At the HSE06-D3(BJ)//r²SCAN+rVV10 level, RuO4 adsorbed on a full inhibitor layer of 1,3-dimethylimidazol-2-ylidene (bound by IMe + H* → C5H9N2*; 0.7 per nm²) on amorphous SiO2 with 4.1 OH per nm² (1.45 nm² cell) (remark: not checked against measurements; one patch of a glass that a learned potential made; the slab has a lower form) shows an adsorption energy for molecular (undissociated) adsorption, negative if favourable of -0.62 eV.